SrCu2SiS4 (I-42m, no. 121) by DFT (PBEsol) (remark: doubtful) => conduction-band effective mass 0.50 m_0
K2NiF4-type calcium orthogermanate by DFT (PBEsol) (remark: doubtful: it relaxed to a cell whose proportions differ from the given one's by over 8%) => conduction-band effective mass 0.43 m_0
Sr2Bi2Cu2S4TeSe (Amm2, no. 38) by DFT (PBEsol) => conduction-band effective mass 0.31 m_0
K2TlCl3 (Immm, no. 71) by DFT (r2SCAN) (remark: doubtful) => conduction-band effective mass 1.09 m_0
RbNa2Au3BiSb (R3m, no. 160) by DFT (r2SCAN) (remark: doubtful) => conduction-band effective mass 0.13 m_0
Li2MgZrSe4 (P2/m) by TM => conduction-band effective mass 0.37 m_0
K2PtTeSe (C2/m, no. 12) by DFT (r2SCAN) (remark: doubtful) => conduction-band effective mass 0.45 m_0
Cs2AsP2 (C2/m, no. 12) by vdW-DF3-opt1 => conduction-band effective mass 0.54 m_0
Li4H16AsP3C4O12 (P1, no. 1) by rVV10 (remark: doubtful: the cell isn't fully relaxed) => conduction-band effective mass 0.71 m_0
PoHgSe2 (C2/m, no. 12), two-dimensional crystal, 2-layer by HSE06+D3 (remark: doubtful) => conduction-band effective mass 0.35 m_0
Zn5Se3Te2 (R3m) by DFT (r2SCAN) => conduction-band effective mass 0.12 m_0
WMoS4 (Pc), sheet, 2 layers by HSE06+D3 => conduction-band effective mass 0.37 m_0
Rb6TeSF2 (Fm-3m, no. 225) by mBJ => conduction-band effective mass 0.38 m_0
ordered CaSe0.8Te0.2 (I4/m, no. 87) by PBEsol+D3 (remark: doubtful) => conduction-band effective mass 0.37 m_0
SnSSe (P63mc, no. 186), two-dimensional crystal, 1 layer thick by r²SCAN+D3(BJ) => conduction-band effective mass 0.34 m_0
Ta2RuNiSn2 (I-42d) by DFT (PBEsol) => conduction-band effective mass 0.65 m_0
CsYCdBr6 (P312, no. 149) by vdW-DF-cx => conduction-band effective mass 0.65 m_0
KNa2YBr5Cl (P1, no. 1) by SCAN (remark: doubtful) => conduction-band effective mass 4.01 m_0
GaAl3As2Sb2 (Cm) by WC => conduction-band effective mass 0.09 m_0
BaCuAgO2 (C2/c, no. 15) by PBEsol+D3(BJ) => conduction-band effective mass 0.50 m_0
Cs2GeCl5I (I4mm, no. 107) by AM05 => conduction-band effective mass 0.55 m_0
GaBAl3N5 (Cm, no. 8) by PBEsol+D3 => conduction-band effective mass 0.38 m_0
PbGeGa2F10 (C2) by DFT-LDA => conduction-band effective mass 0.62 m_0
arsenic triselenide (P-3m1, no. 164) by rVV10 => conduction-band effective mass 0.10 m_0 [experiment: As2Se3 (phase not stated): electron mass 0.36 m_e]